{"compound": "Fe2PtNi", "space_group": "Cmmm", "system": "+3% biaxial strain in the (010) plane", "method": "r²SCAN", "total magnetic moment per atom [Bohr magnetons per atom]": 1.78}
{"compound": "tetragonal CrNbO4 (chromium niobate)", "space_group": "I-4m2", "system": "(001) biaxial strain, ε = +3%", "method": "LDA", "total magnetic moment per atom [Bohr magnetons per atom]": 0.49}
{"compound": "monoclinic MnSr2B2O6", "space_group": "P21/c", "method": "r²SCAN", "total magnetic moment per atom [Bohr magnetons per atom]": 0.00}
{"compound": "Fe3CoPt3Ni5", "space_group": "Pmm2", "system": "+3% biaxial strain in the (001) plane", "method": "PW91", "total magnetic moment per atom [Bohr magnetons per atom]": 1.23}
{"compound": "monoclinic PbVCaO5", "space_group": "C2/m", "method": "PBE+U", "total magnetic moment per atom [Bohr magnetons per atom]": 0.00}
{"compound": "rutile MoO2", "space_group": "P42/mnm", "method": "GGA-PBEsol", "total magnetic moment per atom [Bohr magnetons per atom]": 0.63}
{"compound": "monoclinic AlNi3Li2O6", "space_group": "C2", "method": "r²SCAN", "total magnetic moment per atom [Bohr magnetons per atom]": 0.42}
{"compound": "orthorhombic CdMn2O4 (cadmium manganite)", "space_group": "Fddd", "method": "WC+U", "total magnetic moment per atom [Bohr magnetons per atom]": 0.00}